{"compound": "a-In-Ga-O (cation ratio In:Ga = 1:1)", "system": "O atom (bonded to 3 Ga at 1.82 to 2.10 Å), non-defective cell, melt-quench realization 6", "method": "LAK on r²SCAN geometries", "remark": "such values missed their lab check; a learned potential made the glass", "¹⁷O quadrupolar coupling constant C_Q [MHz]": 4.82}
{"compound": "cubic GaAs", "system": "Se_As-Va_As associate, total spin moment of 0 μB in the 0 charge state and 1 μB in the -1 charge state", "method": "hybrid DFT (HSE06)", "remark": "one charge is never the lowest (negative U); the same atoms are lower as another defect; it has rearranged away from the named sites; one vibration describes it poorly; such barriers missed their lab check, and real ones can be far lower", "classical thermal barrier for electron capture from the 1D configuration-coordinate model, starting charge state 0 [eV]": 0.13, "Marcus barrier height for electron trapping at the defect with charge 0 [eV]": 0.01, "Marcus hole-capture barrier, q = -1 [eV]": 0.02}
{"compound": "bond-breaking step that turns adsorbed Hf(NH2)F into adsorbed Hf(NH2) plus fluorine adatom on Hf/N-terminated HfN(100)", "method": "optB88-vdW//rev-vdW-DF2", "remark": "this method puts whole depositions too far uphill", "ΔE_rxn (species adsorbed separately) [eV]": 0.96}
{"compound": "reaction Ti(CH3CH(CH3)O)* → Ti* + CH3CH(CH3)O* on Si/Ti-terminated C54-TiSi2(131) (axes a < b < c)", "method": "harmonic transition-state theory on r²SCAN+rVV10//rev-vdW-DF2", "remark": "the same calculation in rev-vdW-DF2 missed its lab check on barriers", "200 °C forward rate constant, log10(k/s⁻¹)": 4.9, "300 °C forward rate constant, log10(k/s⁻¹)": 6.3, "400 °C forward rate constant, log10(k/s⁻¹)": 7.3, "log10 kb (s⁻¹ per site, unit coverages) at 300 °C": 12.1}
{"compound": "an O vacancy near the interface of SiO2 on Si(001) (model 3)", "system": "1.8 Å into the amorphous SiO2 from interface 1, at a site bonded to 2 Si", "method": "hybrid DFT (HSE06)", "remark": "one site in one model", "net spin magnetic moment in charge state 0 [Bohr magnetons]": 0.00, "shortest distance between Si atoms on opposite sides of the vacancy, charge state 0 [Å]": 2.37}
{"compound": "reaction Rh(EtCp)(cod)* → Rh(cod)* + (EtCp)* on Rh(211) precovered with 11.2 H per nm²", "system": "1.78 nm² cell, cod: 1,5-cyclooctadiene", "method": "RPBE//rev-vdW-DF2", "transition-state energy referenced to the vapor-phase reactant [eV]": 1.14}
{"compound": "zinc-blende ZnTe", "system": "P_Te-Va_Te associate, charge +1, Cs symmetry, local vibrational mode: the 3rd highest of 4, mainly a stretch of Zn-P", "method": "PBEsol at r²SCAN's lattice", "harmonic wavenumber for a supercell of 64 lattice sites with single-k-point sampling [cm-1]": 309}
{"compound": "Cl diffusion along the coincidence interface of Ir(111) with N-terminated wurtzite AlN(000-1)", "system": "surface cell ratio 4:3, misorientation 30°, ε1 = 1% and ε2 = 1% in AlN", "method": "DFT-PBEsol", "remark": "the same calculation in r2SCAN missed its lab check; an idealized interface", "substitutional Cl energy relative to the most stable Cl site there [eV]": 0.17, "energy difference between the Cl interstitial or interstitialcy and the most stable state of Cl there [eV]": 0.00}
{"compound": "non-crystalline InGaZnO4", "system": "O atom (bonded to 1 In, 1 Ga and 1 Zn; 2.63 Å from the defect) at an O vacancy with one H 4.1 Å away (charge -1; as H on metal; the missing O was bonded to 2 Ga and 1 Zn; the metals nearest to the vacant site are In at 2.0 Å, In at 2.1 Å, In at 2.4 Å, Ga at 2.8 Å and Ga at 3.5 Å)", "method": "LAK on r²SCAN geometries", "remark": "such values missed their lab check; a learned potential made the glass; it may ionize in a larger cell; metals trap two of the electrons, and in HSE06 such forms are almost never as stable as charge +1", "¹⁷O quadrupolar coupling constant C_Q [MHz]": 5.27}
{"compound": "amorphous Al2O3 on amorphous InGa3Zn2O8", "system": "In atom (bonded to 6 O at 2.05 to 2.49 Å; 2.5 Å from the defect's centre; 1.5 Å into the amorphous InGa3Zn2O8 from the interface) at an O vacancy with added 2 H (charge +2; 0.1 Å into the amorphous Al2O3 from the interface) in a stack", "method": "PBEsol ΔSCF on HSE06 geometries", "remark": "atoms' shifts narrowly missed their lab check; one small model of the interface; includes a wider rearrangement of the stack", "In 3d binding energy shift relative to the average inside the defect-free amorphous InGa3Zn2O8 [eV]": 0.59, "initial-state contribution to the In 3d core-level shift relative to the mean line position inside defect-free amorphous InGa3Zn2O8 [eV]": 0.52, "final-state contribution to the In 3d core-level shift relative to the mean line inside defect-free amorphous InGa3Zn2O8 [eV]": 0.07}
{"compound": "clean β-Si3N4(0001) surface", "system": "surface N atom (bonded to 2 Si, and to W of the adsorbate; 0.2 Å below the adsorbate-free surface's top heavy atom; one of 3 alike) beside intact adsorbed W(NtBu)2(NMe2)2, surface coverage 0.67 nm⁻²", "method": "HSE06 ΔSCF on r²SCAN+rVV10 geometries", "remark": "its lab check passed, but had no case like this; the surface is metastable, as it has a lower form; partly dissociated, with a bond stretched by over 18%", "BE(N 1s) relative to E_vac of the surface prior to adsorption (single-line experimental calibration) [eV]": 401.89, "ΔEB(N 1s) relative to the substrate line [eV]": -0.77}
{"compound": "aqueous cleavage of the Si-H bond of Si-H at a corner of a ten-atom cage cut from silicon and capped with H, as on a (111) face (a cluster model of silicon) by F⁻ with NH4⁺", "system": "associative route in 1 M pre-associated etchant with 3 extra explicit solvent waters", "method": "LC-ωPBE-D3(BJ)/SMD//B3LYP-D4", "remark": "this method missed its lab check", "complexation free energy at 25 °C (reactant complex minus separated reactants) [kJ mol⁻¹]": 26.0, "Gibbs free energy of the intermediate (adduct) relative to the separated reactants at 25 °C [kJ mol⁻¹]": 69.6, "Gibbs free energy of TS2 (Si–H bond cleavage with H transfer) relative to the separated reactants at 25 °C [kJ mol⁻¹]": 140.6, "G_rel of the product complex (25 °C, reference: infinitely separated reactants) [kJ mol⁻¹]": 9.9}